Simulation summary

1. trigonal Hg2CdTe3 in P-3m1, in the unit cell of Hg2ZnTe3: HISS density of states within about 0.2 eV of the Fermi level 0.390 states/eV per atom
2. trigonal Hf3Co3Cu4 in P3m1, in the unit cell of Ti3Co3Cu4: optPBE-vdW density of states within about 0.2 eV of the Fermi level 0.747 states/eV per atom, spin polarisation near the Fermi level -38.14 %, largest spin moment on one atom 1.569 μB
3. hexagonal CoNi3 in P-6m2, +1.5% (0001) biaxial strain, out-of-plane dimension fixed: N12 (remark: doubtful: the average over energy may be far from the value at the Fermi level itself, and can even change the other way) density of states within about 0.2 eV of the Fermi level 1.523 states/eV per atom
4. trigonal SrZn5Bi4 in P-3m1: DFT-HSE06 density of states within about 0.2 eV of the Fermi level 0.183 states/eV per atom
5. Rh3AgCu4 in Cm: DFT-HSE06 density of states within about 0.2 eV of the Fermi level 0.664 states/eV per atom
6. rhombohedral ordered AlAs0.4Sb0.6 in R-3m, [0001] axis strained uniaxially by +1%: DFT-PBEsol density of states within about 0.2 eV of the Fermi level 0.382 states/eV per atom, energy relative to the unstrained cell 0.526 meV/atom, uniaxial stress, positive in tension 0.792 GPa
7. tetragonal Zr5W3 in P4/mmm: DFT-r2SCAN density of states within about 0.2 eV of the Fermi level 1.359 states/eV per atom
8. hexagonal ZnPbTi4N2 in P-6m2: DFT-PBEsol density of states within about 0.2 eV of the Fermi level 0.600 states/eV per atom